formula	functional	Ta-C distance (reacting bond in the first reactant) [Å]	Ta-C Mayer bond order (reacting bond in the first reactant)	Hirshfeld charge on the Ta in the first reactant [e]	H-O distance (reacting bond in the second reactant) [Å]	H-O Mayer bond order (reacting bond in the second reactant)
the gas-phase protolysis Ta(CH3)3Cl2 + HCOOH → Ta(HCOO)(CH3)2Cl2 + CH4	ωB97X-D3(BJ)	2.14	1.10	0.68	0.97	0.95